First-principles data

| Compound | Case | Theory | Remark | Nuclear quadrupole coupling constant C_Q of ⁷¹Ga [MHz] | ηQ |
|---|---|---|---|---|---|
| amorphous indium gallium zinc oxide with an atomic ratio of In:Ga:Zn = 1:3:2 | Ga atom (with a share of the trapped electrons; neighbours O at 1.95, 1.95 and 1.98 Å; nearest metal Zn at 2.56 Å; 1.46 Å from the defect) at an O vacancy with one H 2.6 Å away (charge -1; as H on metal; the missing O was bonded to 1 Ga and 3 Zn; the metals nearest to the vacant site are Ga at 1.5 Å, Zn at 1.7 Å, Zn at 1.8 Å, Zn at 3.0 Å and Ga at 3.3 Å) | DFT (r2SCAN) | such values missed their lab check; a learned potential made the glass; metals trap two of the electrons, and in HSE06 such forms are almost never as stable as charge +1 | 17.6 | 0.72 |